Simulation summary

With r2SCAN, we obtain for D03 Fe₃Si an average net Bader charge per Fe atom of 0.05 e and an average net Bader charge per Si atom of -0.14 e.
When Co(ClO4)2 (R-3m) is measured, the density is 2.95 g/cm³. Calculations on rhombohedral Co(ClO₄)₂ [#148] with r2SCAN+rVV10 yield a shear modulus μ of 21.5 GPa, an elastic modulus of 50.1 GPa, a negative ratio of transverse to axial strain of 0.16, a mass per unit volume of 3.11 g/cm^3, a bulk modulus of 23.3 GPa and a universal anisotropic index of 0.49.
With r2SCAN, we obtain for tetragonal Sr₂MgIr₃As₄ [#115] an Ir 5d orbital occupancy per atom of 8.2, an occupied Ir 5d band centre relative to E_F of -2.73 eV, an As 4s orbital occupancy per atom of 1.7, an occupied As 4s band centre relative to E_F of -11.77 eV, an As 4p orbital occupancy per atom of 3.9 and an occupied As 4p band centre relative to E_F of -4.02 eV.
Calculations on monoclinic Na₂CeGeSe₄ [#10] with r2SCAN+rVV10 yield an average Bader volume per Na atom of 9.6 Å^3, an average Bader volume per Ce atom of 19.5 Å^3, an average Bader volume per Ge atom of 18.2 Å^3 and an average Bader volume per Se atom of 35.8 Å^3.
With r2SCAN, we obtain for MoRuRhIr [Pmmm] an average Bader volume per Mo atom of 12.2 Å^3, an average Bader volume per Ru atom of 13.9 Å^3, an average Bader volume per Rh atom of 14.1 Å^3 and an average Bader volume per Ir atom of 16.3 Å^3.
With r2SCAN, we obtain for orthorhombic U₃Fe₂Ge₇ [#65] an average Bader volume per U atom of 21.2 Å^3, an average Bader volume per Fe atom of 13.1 Å^3 and an average Bader volume per Ge atom of 18.9 Å^3.
Calculations on rhombohedral RuNb₃(PO₄)₆ [#146] with HSE06 yield a size of the largest magnetic moment inside any ruthenium atomic sphere of 0.66 Bohr magnetons.
Calculations on C4H4BrCuO4PS [P21/c] with r2SCAN+rVV10 shifted to the HSE06 gap yield a RI at 589 nm (along c) of 1.67, a refractive index n at 589 nm for polarisation normal to (100) of 1.88 and a n_b(589 nm) of 1.97.
Calculations on cubic SrF2 [Fm-3m] with r2SCAN+SOC yield a spin-orbit-induced spin splitting in the valence band of 0.00 meV, a VB spin-splitting coefficient α of 0.00 eV Å, a CB spin splitting of 0.00 meV and a spin-splitting parameter α of the conduction band of 0.00 eV Å.
With r2SCAN+rVV10, we obtain for trigonal TiTeSe [#156] a real part of the dielectric constant at a wavelength of 633 nm of 3.9 and an imaginary part of the dielectric function at 633 nm of 8.0.
With r2SCAN+rVV10 shifted to the HSE06 gap, we obtain for orthorhombic C₆H₇ClO₃ [#62] a photon energy hν at the 1 per micron onset of direct absorption of 4.04 eV, a theoretical onset–gap separation (E_onset − E_gap) of 0.01 eV, a photon energy hν at the 10 per micron onset of direct absorption of 4.09 eV, a direct-transition absorption coefficient α(589 nm) of 0.00 per μm and an ideal PCE at 0.5 μm absorber thickness (direct transitions only) of 0.0 %.
With r2SCAN+rVV10, we obtain for orthorhombic BaZnGeSe₄ [#40] a Ge 4p orbital occupancy per atom of 2.3, a Se 4p orbital occupancy per atom of 4.8 and a selenium 4p band centre (filled states only, valence band top at zero) of -1.73 eV.
With r2SCAN, we obtain for trigonal Fr₂In₄O₇ [#162] an average net Bader charge per Fr atom of 0.83 e, an average net Bader charge per In atom of 1.87 e and an average net Bader charge per O atom of -1.31 e.
Calculations on TiMoGe [Pmmn] with r2SCAN yield an absorptive part of the interband relative permittivity at 3 eV of 18 and an absorptive part of the interband relative permittivity at 5 eV of 12.
Calculations on YZr2Ga [Cmcm] with r2SCAN yield a magnetization M of 0.0 Bohr magnetons per atom.
Calculations on cubic La₁₂SnSi₆ [#204] with r2SCAN yield a Sn 5p orbital occupancy per atom of 3.2, an occupied Sn 5p band centre relative to E_F of -1.74 eV, a Si 3p orbital occupancy per atom of 2.8 and an occupied Si 3p band centre relative to E_F of -2.33 eV.
With r2SCAN, we obtain for monoclinic RbCu(SeO₄)₂ [#12] a b-axis electron effective mass of 1.3 mₑ and a CB effective mass m_e* at 14° from the a* direction of 36 mₑ.
Calculations on tetragonal BaPtZn₂Sn [#107] with r2SCAN yield a σ_abs/V for a small spherical nanoparticle in water at λ = 400–700 nm of 21 μm²/μm³ and a σ_abs/V for a small spherical nanoparticle in water at λ = 700–1350 nm of 4.5 μm²/μm³.
With HSE06, we obtain for triclinic C₇H₅LaO₇S [#2] a theoretical band-gap energy of 4.2 eV.
With r2SCAN, we obtain for benitoite (BaTiSi₃O₉) an average net Bader charge per Ba atom of 1.71 e, an average net Bader charge per Ti atom of 2.46 e, an average net Bader charge per Si atom of 3.33 e and an average net Bader charge per O atom of -1.57 e.
With r2SCAN, we obtain for monoclinic FrTl₂In [#11] a L* (CIELAB colour) of 82, an a* value of -1, a CIELAB yellow-blue coordinate b* of 0.00 and a C* value in CIELAB color space of 1.
With r2SCAN, we obtain for monoclinic CsRb₂GdF₆ [#12] an electron effective mass in a direction tilted 15 degrees from the a axis of 0.52 mₑ, a b-axis electron effective mass of 0.53 mₑ and an electron effective mass in a direction tilted 15 degrees from the perpendicular to the ab plane of 0.60 mₑ.
With HSE06, we obtain for trigonal Ba₃Ge₆O₉N₄ [#143] a theoretical band-gap energy of 4.8 eV.
With r2SCAN+rVV10, we obtain for monoclinic Sr₅PbS₆ [#12] an E(VB) − E(VB−1) of 0.31 eV.